Simulation summary

When Sn5STe4 (space group Imm2) (at a pressure of 6 GPa) is calculated with GGA-PBEsol, the maximum first-shell S–neighbour separation r_max is 2.893 Å and the volume change is -10.70 %.
We ran HSE06@PBE on Ge3SeTe2 (space group P-3m1) and found that its calculated minimum direct band gap is 0.576 eV.
We ran DFT-LDA on Li4SnS4 (space group I-42m) and found that its me* is 0.47 m₀.
When Zr3HfSe2Te6 (space group P2/m) ((010) in-plane biaxial strain of +2.4%, no out-of-plane cell relaxation) is calculated with r2SCAN+rVV10, the mean density of states in a window of roughly ±0.4 eV centred on EF is 0.204 states/eV per atom, the energy difference ΔE with respect to the unstrained lattice is 6.234 meV atom⁻¹ and the ⟨σ∥⟩ (tension positive) is 1.381 GPa.
We ran r²SCAN on Ti3Ni4 (space group I4/mmm) and found that its mean density of states in a window of roughly ±0.2 eV centred on EF is 0.996 states/eV per atom.
When WV2S2Se4 (space group P3m1) (+4.5% shear, axes [11-20] and [1-100]) is calculated with PBEsol+DMFT, the max. long-lived d moment (PM state) is 0.566 μB, the largest instantaneous d-shell magnetic moment is 1.868 μB and the quasi-particle mass in units of the bare band mass is 1.567.
When Sn2Pt3S5Se5 (space group P3m1) is calculated with sX-LDA, the calculated minimum direct band gap is 1.190 eV.
When MnTe (space group F-43m) ((111) in-plane biaxial strain of +1.5%, no out-of-plane cell relaxation) is calculated with PBEsol+DMFT, the max. long-lived d moment (PM state) is 4.295 μB and the largest instantaneous d-shell magnetic moment is 4.349 μB.